DFT results

| crystal | space group | system | method | remark | Ev(InP) − Ev at the HSE06 level [eV] |
|---|---|---|---|---|---|
| Bi6CdO4(PO4)4 | P-1 | (001) surface, against: InP | band alignment (HSE06, as a correction to r2SCAN) | about 1.3 eV more on a face of like energy | 1.00 |
| HfO4Th (010) | C2/c | against: InP | band alignment (HSE06, as a correction to r2SCAN) | about 0.9 eV less on a face of like energy | 2.77 |
| Sr4Ca2Pb2Mg3NiW4O24 | P-1 | (1-11) surface, against: InP | band alignment (HSE06, as a correction to r2SCAN) | about 1.6 eV more on a face of like energy | -0.10 |
| Gd2MoO6 | C2/c | (42-1) surface | band alignment (HSE06, as a correction to r2SCAN) | about 1.6 eV more on a face of like energy | 1.48 |